First-principles data

We ran r2SCAN+rVV10 on the removal of one surface atom as CO(g) on diamond(111), with one H on each top C atom, after adsorbing 9.1 O per nm² (0.88 nm² slab cell) (remark: not checked against measurements; an upper bound) and found that its removal energy (at the easiest site found, with any ligands taken from the surface) is 5.28 eV.

When the removal of one surface atom as SiF4(g) on initially bare 4H-SiC(11-20), after adsorbing 18.6 F per nm² (1.07 nm² cell) is calculated with rev-vdW-DF2//r2SCAN+rVV10 (remark: not checked against measurements; a rebuilt layer, which a real surface needn't reach; an upper bound), the removal energy (at the easiest site found, with any ligands taken from the surface) is 1.01 eV.

When the removal of one surface atom as GeBr(g) on Ge(100) 2×1 with both atoms of every dimer bearing one H, and Br in place of 1.6 H per nm² (1.28 nm² slab cell) is calculated with RPBE//r2SCAN+rVV10 (remark: not checked against measurements; an upper bound), the removal energy (at the easiest site found, with any ligands taken from the surface) is 3.81 eV.

We ran rev-vdW-DF2//r2SCAN+rVV10 on the removal of one surface atom as SrCl2(g) on initially bare tetragonal SrTiO3(001), TiO2-ended, after replacing 2.5 O per nm² by 2 Cl each (1.21 nm² cell) (remark: not checked against measurements; an upper bound) and found that its removal energy (at the easiest site found, with any ligands taken from the surface) is 6.00 eV.

We ran rev-vdW-DF2//r2SCAN+rVV10 on the removal of one surface atom as RhF3(g) on initially clean Rh(111) after adsorption of 4.0 F atoms per nm² (0.75 nm² slab cell) (remark: not checked against measurements; an upper bound; its electronic state is in doubt; r2SCAN+rVV10's magnetism here may be an artefact) and found that its removal energy (at the easiest site found, with any ligands taken from the surface) is 5.73 eV.

We ran rev-vdW-DF2//r2SCAN+rVV10 on the removal of one surface atom as IrO2(g) on initially bare Ir(100), after adsorbing 6.8 O per nm² (1.18 nm² cell) (remark: not checked against measurements; an upper bound) and found that its removal energy (at the easiest site found, with any ligands taken from the surface) is 6.37 eV.

We ran RPBE//r2SCAN+rVV10 on the removal of one surface atom as H2O(g) on hydroxylated α-Al2O3(1-102), with 4.1 terminal OH and 4.1 bridging OH per nm², after adsorbing 3.3 HCl per nm² (1.22 nm² slab cell) (remark: not checked against measurements; an upper bound; the starting surface has a lower form) and found that its removal energy (at the easiest site found, with any ligands taken from the surface) is 0.84 eV.

When the removal of one surface atom as SiO(g) on initially adsorbate-free CoSi2(111) with an outermost Si-Co-Si trilayer, bearing 12.8 adsorbed O atoms per nm² (1.10 nm² slab cell) is calculated with rev-vdW-DF2//r2SCAN+rVV10 (remark: not checked against measurements; a rebuilt layer, which a real surface needn't reach; an upper bound), the removal energy (at the easiest site found, with any ligands taken from the surface) is 4.40 eV.